Q: What does r²SCAN give for Cu2GeSe3 (Cmc2_1) (-1% biaxial strain in the (010) plane)?
A: The elastic strain energy is 1.819 meV/atom and the half-trace of the in-plane stress tensor (compression negative) is -1.257 GPa.

Q: What does r2SCAN+rVV10 give for C2H12F6N6Ti (C2/m) (+1.2% biaxial strain in the (001) plane)?
A: The elastic strain energy is 0.663 meV/atom and the half-trace of the in-plane stress tensor (compression negative) is 0.924 GPa.

Q: What does PET-MAD-S 1.6 (machine-learned potential) give for FeMn3Ni3 (R3m) (-1.6% uniaxial strain along [0001])?
A: The elastic strain energy is 3.763 meV/atom and the longitudinal stress in uniaxial tension (+) or compression (−) is -7.354 GPa.

Task: estimate the PET-OMat-S (machine-learned potential) result for Mn5Co6Ge (Immm) (+2% uniaxial strain along [001]).
Answer: elastic strain energy 3.531 meV/atom and longitudinal stress in uniaxial tension (+) or compression (−) 4.947 GPa

Task: estimate the rVV10 result for laitakarite (Bi4Se3) (R-3m) (+2% biaxial strain in the (10-10) plane).
Answer: elastic strain energy 3.633 meV/atom and half-trace of the in-plane stress tensor (compression negative) 0.956 GPa

Q: What does GGA-PBEsol give for Ca2Ti2SnO8 (C2/m) (-3% uniaxial strain along [001])?
A: The elastic strain energy is 6.657 meV/atom and the longitudinal stress in uniaxial tension (+) or compression (−) is -5.420 GPa.

Task: estimate the r2SCAN+D3(BJ)-ATM result for Si2C3 (Imma) (+2.4% biaxial strain in the (010) plane).
Answer: elastic strain energy 23.58 meV/atom and half-trace of the in-plane stress tensor (compression negative) 13.71 GPa

Q: What does GGA-PBEsol give for ordered Hf2Mo0.5W0.5Pb (P4/mmm) (+2% biaxial strain in the (100) plane) (remark: doubtful)?
A: The elastic strain energy is 6.584 meV/atom.